Simulation summary

| Formula | Symmetry | experiment | Theory | Result |
|---|---|---|---|---|
| AlGaBa | No. 129 | - | r2SCAN meta-GGA | V/N 27.9 A^3/atom |
| V<sub>3</sub>BiAg<sub>2</sub>S<sub>6</sub> | No. 189 | - | r2SCAN meta-GGA | electron occupation of the 3d subshell per vanadium atom 3.9; occupied V 3d band centre relative to E<sub>F</sub> -2.44 eV; electron occupation of the 3p subshell per sulfur atom 4.5; occupied S 3p band centre relative to E<sub>F</sub> -3.84 eV |
| MnPS3 | C2/m | - | r²SCAN+rVV10 shifted to the HSE06 gap | refractive index extrapolated to infinite wavelength 2.44; high-frequency relative permittivity 5.94; index of refraction n for 589 nm light 2.56; long-wavelength birefringence 0.309; birefringence at 589 nm 0.368; Abbe coefficient 14 |
| P2-sodium cobalt oxide | - | - | r²SCAN+U | electron density-of-states effective mass 4.2 m0; CB effective density of states at room temperature 2.2e+20 per cm³; CB1–CB2 separation 0.19 eV; m<sub>h</sub> 3.3 m0; density-of-states mass m<sub>d</sub>* for holes 11 m0; effective density of states at the valence band edge at room temperature 8.6e+20 per cm³ |
| NbSeF9 | R3 | - | r²SCAN+rVV10 | first-neighbor distance r(Se–F) 1.70 Å; first-neighbor distance r(Nb–F) 1.85 Å |
| Sr2PtCu2 | Immm | - | r2SCAN meta-GGA | nearest-neighbour spacing d(Cu–Cu) 2.48 Å; first-neighbor distance r(Pt–Cu) 2.65 Å; first-neighbor distance r(Sr–Pt) 3.10 Å |
| GaAu<sub>4</sub>Ag<sub>3</sub> | No. 71 | - | r2SCAN meta-GGA | average volume of silver atoms by Bader partitioning 16.6 Å3; average volume of gold atoms by Bader partitioning 19.0 Å3; average volume of gallium atoms by Bader partitioning 13.0 Å3 |
| (NH<sub>4</sub>)<sub>2</sub>PO<sub>3</sub>F·H<sub>2</sub>O | No. 14 | - | r²SCAN+rVV10 | electron occupation of the 2p subshell per nitrogen atom 4.3; VBM-referenced center of mass of the occupied N 2p partial DOS -6.41 eV; electron occupation of the 1s subshell per hydrogen atom 0.4; VBM-referenced center of mass of the occupied H 1s partial DOS -6.61 eV; electron occupation of the 3p subshell per phosphorus atom 1.1; VBM-referenced center of mass of the occupied P 3p partial DOS -4.45 eV |
| Li2SiO3 | Cmc21 | refractive index 1.587 (at 589 nm, in the basal plane) | r²SCAN shifted to the HSE06 gap | refractive index extrapolated to infinite wavelength 1.58; high-frequency relative permittivity 2.49; index of refraction n for 589 nm light 1.59; long-wavelength birefringence 0.010; birefringence at 589 nm 0.010; Abbe coefficient 78 |
| Na2Ni(PO4)F | P21/c | - | r²SCAN+U | average net Bader charge per Na atom 0.89 e; average net Bader charge per Ni atom 1.42 e; average net Bader charge per P atom 3.87 e; average net Bader charge per O atom -1.57 e; average net Bader charge per F atom -0.81 e |
| SrZrCu4Al2 | P-6m2 | - | r2SCAN meta-GGA | ΔE<sub>f</sub> -0.26 eV/atom |
| Pd<sub>8</sub>Cr<sub>2</sub>Si | No. 71 | - | r2SCAN meta-GGA | resistivity–mean free path product along the worst axis 23.9 ×10⁻¹⁶ Ω m² |
| GaRuLa<sub>3</sub> | No. 62 | - | r2SCAN meta-GGA | bare plasma frequency ω<sub>pl</sub> 1.84 eV; rms band velocity at the Fermi level 2.43 ×10⁵ m/s; ρ·λ 38.9 ×10⁻¹⁶ Ω m²; smallest principal plasma frequency 1.42 eV; plasma frequency along the direction where it is highest 2.38 eV; resistivity × MFP along the best axis 23.8 ×10⁻¹⁶ Ω m² |
| Co3Rh | P63/mmc | - | r2SCAN meta-GGA | g(E<sub>F</sub>) 0.71 per eV per atom |
| C<sub>28</sub>H<sub>29</sub>ClCuN<sub>3</sub>O<sub>4</sub> | No. 1 | - | HSE06 hybrid DFT | calculated minimum direct band gap 3.60 eV; calculated fundamental gap including spin–orbit effects 3.59 eV |
| Sr2Pd6AlP | R-3m | - | r2SCAN meta-GGA | modulus of rigidity 24.6 GPa; Young's modulus E 67.8 GPa; Poisson ratio 0.38; crystal density 7.12 g/cm^3; bulk modulus under hydrostatic loading 93.7 GPa; Ranganathan–Ostoja-Starzewski anisotropy index 1.2 |